{"compound": "zircon-type ZrSiO4", "system": "P-P pair (P_Si–P_Si), charge 0, Cs symmetry", "method": "r2SCAN", "remark": "the structure may be metastable in r2SCAN", "mean P–O distance over 4 neighbors of the defect P with the shorter nearest-O distance [angstrom]": 1.540, "average distance to 3 neighbouring O atoms from the defect P whose closest O is further away [angstrom]": 1.578, "net μ_spin [μB]": 0}